O-site Cl adjacent to Al-site Si in alpha-Al2O3 (charge -1, spin 1/2, about C1 symmetry, nucleus: Al with 5 O at 1.80 to 1.99 Å and 1 Cl at 2.13 Å, 4.49 Å from the atom with the most spin) was studied in HSE, where its ²⁷Al nuclear quadrupole coupling constant (NQCC) equals -4.87 MHz, its ηQ equals 0.57, its Voronoi spin population of the atom equals 0.009 electrons, its net s-electron spin within the atom's projector augmented-wave sphere equals 0.002 electrons, its l = 1 component of the spin population in the atom's PAW sphere equals 0.003 electrons and its integrated d spin density inside the atomic PAW sphere equals 0.001 electrons.
Al-site Sc adjacent to Al-site Si in Al1 N1 (charge 0, spin 1/2, about C1 symmetry, nucleus: Al with 4 N at 1.87 to 1.90 Å, 5.29 Å from the atom with the most spin) was studied in PBEsol on HSE06 geometries, where its ²⁷Al nuclear quadrupole coupling constant (NQCC) equals 2.34 MHz and its Voronoi spin population of the atom equals 0.008 electrons.